crystal	space group	theory	enthalpy of formation [eV atom⁻¹]	experiment
Li₂VPO₄F₂	C2	DFT-r2SCAN	-2.80	-
Ga₆Ni₅	P4/mmm	DFT-r2SCAN	-0.36	-
RhCr₃Co₂S₈	R3̄m	DFT-r2SCAN	-0.85	-
Fe₂RbOF₅	Imma	r2SCAN+U	-2.53	-
potassium lutetium tetrafluoride	I4₁/amd	DFT-r2SCAN	-3.91	-
BeNi₃YB	P6/mmm	DFT-r2SCAN	-0.51	-
Th₂MgN₃I	P3̄m1	r2SCAN+rVV10	-1.64	-
PaCs₂F₇	Pmmn	DFT-r2SCAN	-3.74	-
VO	Pbcm	r2SCAN+U	-1.76	VO (face-centred cubic, NaCl type, Fm-3m): formation enthalpy -432 kJ/mol (298 K)
Mn₂F₅	P1̄	DFT-PBE	-2.40	-
4H-tin(IV) sulfide	P6₃mc	rev-vdW-DF2	-0.44	SnS2 (P-3m1): formation enthalpy -167 kJ/mol (298 K)
CsHgSb	P-6m2	HSEsol	-0.46	-
Mn₅Si₃	P6₃/mcm	DFT-PBE	-0.32	formation enthalpy -0.299 eV/atom (298 K)
Na₂K₃Se₄I	R3̄m	r2SCAN+rVV10	-1.17	-
YFe(BO3)2	P-31c	r2SCAN+U	-2.81	-
FeSc₂H₂	I4/mmm	DFT-PBE	-0.34	-
Ga₂CoMg	P2₁/c	DFT-PBE	-0.27	-
Ca2MgP2	Pnma	DFT-r2SCAN	-1.24	-
HgK₂As₂	Pbcn	DFT-r2SCAN	-0.41	-
Fe₂GeSe₄	Pma2	r2SCAN+rVV10	-0.32	-
Au₂MgGd	Fm3̄m	DFT-PBE	-0.76	-
ReCr₃O₈	Cmmm	DFT-r2SCAN	-2.15	-
Li₁₃Sb₃Te₂	C2/m	r2SCAN+rVV10	-0.86	-
Zr₂GeH	I4/mcm	DFT-r2SCAN	-0.83	-
tetradymite-type Sb2Te2Se	R-3m	rev-vdW-DF2	-0.18	-
Mn₂KCl₆	I4̄2m	r2SCAN+U	-1.57	-
TcNiNa₂O₄	P2/c	r2SCAN+U	-1.73	-
Au₂LaNaGe₂	P3̄m1	DFT-PBE	-0.54	-
KP₂N₃F₂	P31m	DFT-r2SCAN	-1.51	-
potassium thiogallate	I4̄2d	r2SCAN+rVV10	-1.19	-
LiBe(SO4)F	Cc	DFT-r2SCAN	-2.27	-
AgCs₂F₆	I4/mmm	r2SCANh	-2.00	-